Compound, Space group, Case, Method, Remark, Result
InAgSTe, "R3m, #160", -, PET-OMat-S (machine-learned potential), -, polycrystalline shear modulus in the Voigt-Reuss-Hill approximation 7.94 GPa; VRH Young's modulus 22.40 GPa; elastic stiffness constant C11 54.33 GPa; elastic stiffness constant C12 42.79 GPa; elastic stiffness constant C13 30.24 GPa; elastic stiffness constant C33 62.71 GPa
Ag2TlRbTe2, "P-3m1, #164", -, r²SCAN, -, calculated bandgap 0.71 eV
Cs2TeAt6, "I4/mmm, #139", -, r2SCAN+rVV10, doubtful: it includes the strain energy of another functional's geometry, ΔHf -1.05 eV/atom
AgScSe2, "P3m1, #156", -, HSE06, -, ΔHf -1.29 eV/atom
Al7P2NSb4, "R3m, #160", -, r²SCAN, -, average volume per atom 23.9 A^3/atom
ScTi2N, "R-3m, #166", -, GGA-PBEsol, -, average volume per atom 14.6 A^3/atom
NiCo3, "I4/mmm, #139", +2% axial strain in the [110] direction, r²SCAN, -, average Poisson strain -0.569 %
SnMg3Ag2Zr2, "Fmmm, #69", -, GGA-PBEsol, -, average volume per atom 19.9 A^3/atom
InPt3, "I4/mmm, #139", +0.8% axial strain in the [110] direction, HSE03, -, "N(E) within ~0.2 eV of EF 0.628 states/eV per atom; average Fermi velocity 4.612 10⁵ m/s; ΔE vs. the undeformed cell 0.434 meV atom⁻¹; uniaxial stress (+ tensile, − compressive) 0.899 GPa"
ordered LaGe0.25Si0.75, "Pmm2, #25", "(001) biaxial strain, ε∥ = +1.5%, ε⊥ = 0", r²SCAN, -, N(E) within ~0.2 eV of EF 0.866 states/eV per atom; ΔE vs. the undeformed cell 5.793 meV atom⁻¹; direction-averaged in-plane stress σip (positive for tension) 2.311 GPa
BiAg2AsSe4, "Imma, #74", -, LDA, -, calculated bandgap 0.00 eV
AsSbSeTe2, "C2, #5", -, SevenNet-l3i5 (machine-learned potential), doubtful: it relaxed to a cell whose proportions differ from the given one's by over 8%, average volume per atom 33.1 A^3/atom
HgZn6Te7, R3m, -, Stillinger-Weber (force field), -, elastic stiffness constant C44 16.82 GPa; Poisson's ratio (Voigt–Reuss–Hill average) 0.331; longitudinal wave velocity of the polycrystalline aggregate 3.523 km/s; transverse acoustic velocity vT in polycrystalline form 1.770 km/s; Debye temperature from elastic constants 192.2 K
GaIn3Te3Se, "Cm, #8", -1.5% axial strain in the [010] direction, GGA-PBEsol, -, "N(E) within ~0.2 eV of EF 0.422 states/eV per atom; ΔE vs. the undeformed cell 0.853 meV atom⁻¹; uniaxial stress (+ tensile, − compressive) -0.661 GPa"
Ni7Mo, "P-6m2, #187", -, PET-OMat-S (machine-learned potential), -, polycrystalline shear modulus in the Voigt-Reuss-Hill approximation 82.83 GPa; VRH Young's modulus 220.2 GPa; elastic stiffness constant C11 340.4 GPa; elastic stiffness constant C12 167.3 GPa; elastic stiffness constant C13 134.4 GPa; elastic stiffness constant C33 376.7 GPa
PtSbS, "P213, #198", -, LAK, -, N(E) within ~0.4 eV of EF 0.412 states/eV per atom
W3MoS7Te, "P3m1, #156", -, r2SCAN+D3(BJ), -, calculated density 7.375 g/cm3; average nearest-neighbour interatomic distance 2.433 Å; cell parameter a 3.209 Å; c lattice constant 25.23 Å; mean Mo-site bond distance (CN = 6) 2.410 Å
Ag4SnBi, F-43m, -, SevenNet-l3i5 (machine-learned potential), -, longitudinal wave velocity of the polycrystalline aggregate 2.857 km/s; transverse acoustic velocity vT in polycrystalline form 1.058 km/s; Debye temperature from elastic constants 128.6 K
Cu6Hf2TaAs6, P-31m, -1.5% biaxial strain in the (11-20) plane, PET-OMAD-S (machine-learned potential), -, average volume per atom 16.1 A^3/atom
FeTaTe2, "P3m1, #156", parallel spin alignment, HSEsol, -, calculated bandgap 0.00 eV
Ni4PtFeMn4, "P4mm, #99", (001)-plane biaxial strain: +0.8%, HSE06, -, N(E) within ~0.2 eV of EF 0.182 states/eV per atom; spin polarization P close to the Fermi level 28.56 %; largest atomic spin magnetic moment 4.080 Bohr magnetons; ΔE vs. the undeformed cell 0.795 meV atom⁻¹; direction-averaged in-plane stress σip (positive for tension) 1.217 GPa
Co2FeZr2, "Immm, #71", -, GGA-PBEsol, -, net spin moment 0.52 μ_B/atom
Ga3In3NSb5, "Pmm2, #25", -, GGA-PBEsol, doubtful, refractive index n (λ = 193 nm) 0.632
SnTiSr2O6, "Fm-3m, #225", -, HSEsol, -, calculated smallest valence-to-conduction band gap at the same k-point 4.791 eV